Computed values

| Compound | System | Theory | Remark | Activation barrier [eV] | Reverse barrier (from the adsorbed products) [eV] |
|---|---|---|---|---|---|
| biaxially strained H-covered Si(001)-(2×1), ε = +3.0% | reaction H* + H* → H2(g) (recombinative desorption) at the two atoms of one dimer (Si-H and Si-H), 2.51 nm² surface cell | rev-vdW-DF2//r2SCAN+rVV10 | r2SCAN+rVV10 missed its lab check on barriers | 2.50 | 0.61 |